Computed values

crystal & symmetry & case & theory & energy of cleavage [J m-2] \\
\hline
SbBr$_{3}$ & C2/m & two-dimensional crystal, 2-layer-thick film & optB88-vdW & 0.30 \\